First-principles data

ScLaSi$_{3}$ in Cmcm by r2SCAN -> DOS(E$_{F}$) 0.40 per eV per atom